TASK on r2SCAN+rVV10 geometries gives a shorted MFM stack of RuAl(110)/o-Hf0.5Zr0.5O2(001) (Pca21)/RuAl(110) (8 cation planes thick, ordered alloy, CsCl-type RuAl strained to fit the film, abrupt single-domain model, polarization counted from cubic fluorite, with 1/2 O added for each outermost cation at its top interface) (remark: not checked against measurements; such voltages were far off in lab checks, mostly with the wrong sign) a built-in potential at zero displacement field (top minus bottom electron barrier) of 0.00 V.
PBEsol on r2SCAN+rVV10 geometries gives a ferroelectric Pca2_1 Hf0.5Zr0.5O2(111) film sandwiched between Ru(0001) electrodes under short-circuit conditions (6 cation planes thick, ordered alloy, hcp Ru strained to fit the film, abrupt single-domain model, polarization counted from cubic fluorite, with Pt in place of the metal of the electrode's first plane at its top interface) (remark: not checked against measurements; such voltages were far off in lab checks, mostly with the wrong sign) a built-in potential at zero displacement field (top minus bottom electron barrier) of 0.26 V.
r2SCAN+rVV10 predicts that a shorted capacitor of polar (Pca21) HfO2 (111) between Ru(0001) electrodes (6 cation planes thick, hcp Ru strained to fit the film, abrupt single-domain model, polarization counted from cubic fluorite, with 1/2 O removed and 1/2 N added for each outermost cation at its top interface) (remark: not checked against measurements; such voltages were far off in lab checks, mostly with the wrong sign) has a built-in potential at zero displacement field (top minus bottom electron barrier) of -0.21 V.
r2SCAN+rVV10 predicts that a shorted capacitor of polar (Pca21) Hf0.5Zr0.5O2 (001) between Ti-ended TiN(111) electrodes (8 cation planes thick, ordered alloy, rock-salt TiN strained to fit the film, single domain, polarization counted from cubic fluorite, with Ge in place of all the outermost cations at its top interface) (remark: not checked against measurements; an interface reacted; such voltages were far off in lab checks, mostly with the wrong sign) has a built-in potential at zero displacement field (top minus bottom electron barrier) of 1.51 V.